Simulation summary

When O4PbS [Pnma, no. 62] is calculated with DFT-r2SCAN, the calculated derivative of the band gap with respect to ln V is -3.14 eV and the calculated dE_g^dir/d ln V is -3.03 eV.
We ran DFT-r2SCAN on BBaF6In [P1, no. 1] and found that its calculated derivative of the band gap with respect to ln V is 0.96 eV and its calculated dE_g^dir/d ln V is -1.07 eV.
We ran DFT-r2SCAN on indium niobium oxide (InNbO3) [R-3, no. 148] and found that its calculated derivative of the band gap with respect to ln V is 6.42 eV and its calculated dE_g^dir/d ln V is 6.07 eV.
When B12H12Y [C2/c, no. 15] is calculated with DFT-r2SCAN, the calculated derivative of the band gap with respect to ln V is 1.75 eV and the calculated dE_g^dir/d ln V is 1.75 eV.
When GeMn4S8 [F222, no. 22] is calculated with DFT-r2SCAN, the calculated derivative of the band gap with respect to ln V is 2.82 eV, the calculated dE_g^dir/d ln V is 1.85 eV and the fractional change in magnetic moment per fractional change in volume is 0.11.
When vanadium oxide (V2O5) [C2/m, no. 12] is calculated with DFT-r2SCAN, the calculated derivative of the band gap with respect to ln V is 3.38 eV and the calculated dE_g^dir/d ln V is 2.23 eV.
When BaSn2IF5 [Pmma] is calculated with DFT-r2SCAN, the calculated derivative of the band gap with respect to ln V is 2.53 eV and the calculated dE_g^dir/d ln V is 2.53 eV.
We ran DFT-r2SCAN on O2Te [P-1, no. 2] and found that its calculated derivative of the band gap with respect to ln V is 1.07 eV and its calculated dE_g^dir/d ln V is -0.43 eV.